Fe9Ti7O24 in P1 was studied in DFT-HSE06, where its sizes of the largest moments within atomic spheres (Fe) equals 3.97 μB and its sizes of the largest moments within atomic spheres (O) equals 0.12 μB.
Within DFT-r2SCAN, CaTa2Ir2 in I4/mmm is found to have a unscreened plasma energy of free electrons of 3.60 eV, a lowest plasmon of 15.28 eV, a sunlight absorbed by an opaque piece of 51 %, a daylight through a 10 nm film of 35 %, a width of hyperbolic range of 0.00 eV and a mean interband ε2 from 800 to 2500 nm of 28.
Within DFT-r2SCAN, Li2La2Rh4B in I4/mmm is found to have a quadrupole coupling size (La) of 5.68 MHz, a highest NQR line (La) of 1.22 MHz, a field gradient Vzz (Rh) of -9.33 ×10²¹ V/m², a field gradient's asymmetry (Rh) of 0.86, a field gradient Vzz (B) of 1.84 ×10²¹ V/m² and a field gradient's asymmetry (B) of 0.00.
Within r²SCAN+U shifted to the HSE06 gap, Ce2OCl3 in C2/m is found to have a computed onset above band gap of 0.13 eV, an onset of direct absorption at 10 per μm of 1.81 eV, a direct absorption at 589 nm of 26 per μm and an efficiency of an ideal solar cell 0.5 μm thick by direct absorption of 22.4 %.
Sc6CrO12 in R-3 was studied in DFT-r2SCAN, where its electron density of states mass equals 16 m_e, its effective density of conduction states at 300 K equals 1.6e+21 per cm³, its distance to the next conduction band equals 0.00 eV, its hole mass equals 3.3 m_e, its hole density of states mass equals 6.0 m_e and its effective density of valence states at 300 K equals 3.7e+20 per cm³.
C9H13N3O4 in P-1 was studied in r²SCAN+rVV10 shifted to the HSE06 gap, where its onset of direct absorption at 1 per μm equals 4.32 eV, its computed onset above band gap equals 0.28 eV, its onset of direct absorption at 10 per μm equals 4.41 eV, its direct absorption at 589 nm equals 0.00 per μm and its efficiency of an ideal solar cell 0.5 μm thick by direct absorption equals 0.0 %.
Within DFT-r2SCAN, SrPd2Si2 in I4/mmm is found to have a volume of 18.5 Å³ per atom.
Within DFT-r2SCAN, KSi2O3N in P6322 is found to have a mean Bader charge (K) of 0.85 e, a mean Bader charge (Si) of 3.31 e, a mean Bader charge (O) of -1.70 e and a mean Bader charge (N) of -2.36 e.
Within DFT-r2SCAN, Mg5ZnGa2 in P63/mmc is found to have a field gradient Vzz (Zn) of -3.14 ×10²¹ V/m², a field gradient's asymmetry (Zn) of 0.00, a quadrupole coupling size (Zn) of 9.27 MHz, a highest NQR line (Zn) of 2.78 MHz, a field gradient Vzz (Ga) of 0.82 ×10²¹ V/m² and a field gradient's asymmetry (Ga) of 0.00.
Within DFT-HSE06, Na2NpTeO7 in Ama2 is found to have a computed least direct gap of 3.48 eV.
Within DFT-r2SCAN, V2Co2GaSb in I-42d is found to have a net moment of 0.00 μB per atom.
Within r²SCAN+rVV10 shifted to the HSE06 gap, VSbSe3 in Pnma is found to have a computed onset above band gap of 0.21 eV, an onset of direct absorption at 10 per μm of 1.45 eV, a direct absorption at 589 nm of 16 per μm and an efficiency of an ideal solar cell 0.5 μm thick by direct absorption of 22.6 %.
Hf3Ti2Sn in Cmmm was studied in DFT-r2SCAN, where its mean Bader charge (Hf) equals 0.22 e, its mean Bader charge (Ti) equals 0.47 e and its mean Bader charge (Sn) equals -1.59 e.
Within DFT-r2SCAN, YZr2N3 in I4/mmm is found to have a mean Bader charge (Y) of 1.87 e, a mean Bader charge (Zr) of 2.01 e and a mean Bader charge (N) of -1.96 e.
LaScS3 in Pnma was studied in DFT-r2SCAN, where its mean Bader basin volume (La) equals 20.9 Å³, its mean Bader basin volume (Sc) equals 9.9 Å³ and its mean Bader basin volume (S) equals 27.9 Å³.
Mn5P4 in I4/m was studied in DFT-r2SCAN, where its mean Bader basin volume (Mn) equals 10.8 Å³ and its mean Bader basin volume (P) equals 20.8 Å³.